Q: What does r2SCAN give for Co23B6 (space group Fm-3m)?
A: The formation energy is -0.09 eV per atom.

Q: What does HSEsol give for RbPbSb (space group P63mc)?
A: The formation energy is -0.35 eV per atom.

Q: What does PBE give for AlMgPr (space group P-62m, #189)?
A: The formation energy is -0.31 eV per atom.

Q: What does r2SCAN give for HgCs₂S₂ (space group I4/mmm, #139)?
A: The formation energy is -1.03 eV per atom.

Task: estimate the PBE result for rhombohedral V₄GaS₈.
Answer: formation energy -0.93 eV per atom

Q: What does r2SCAN give for CoFe2Se4 (space group Pban)?
A: The formation energy is -0.36 eV per atom.

Q: What does HSE06 give for MgBa₂TeO₆ (space group Fm-3m, #225)?
A: The formation energy is -2.33 eV per atom.

Task: estimate the r2SCAN result for Cu₂ScGe₂ (space group I4/mmm, #139).
Answer: formation energy -0.41 eV per atom

Q: What does r2SCAN give for TaNaTeO₆ (space group P2₁, #4)?
A: The formation energy is -2.06 eV per atom.

Q: What does r2SCAN give for FeTe (space group I-4m2, #119)?
A: The formation energy is 0.05 eV per atom.

Task: estimate the r2SCAN result for Rh₅Mg₂H₁₁ (space group I-4m2, #119).
Answer: formation energy -0.14 eV per atom

Task: estimate the r2SCAN result for GaCuRh₂ (space group Fm-3m, #225).
Answer: formation energy -0.41 eV per atom

Task: estimate the r2SCAN result for Ru₂GdGe₂ (space group I4/mmm, #139).
Answer: formation energy -0.69 eV per atom

Task: estimate the r2SCAN result for Pb₂Na₂O₃ (space group I2₁3, #199).
Answer: formation energy -1.36 eV per atom

Q: What does r2SCAN+U give for NiKO₂ (space group Ima2, #46)?
A: The formation energy is -1.18 eV per atom.

Q: What does r2SCAN give for Ru₂Mn (space group Pnma, #62)?
A: The formation energy is -0.01 eV per atom.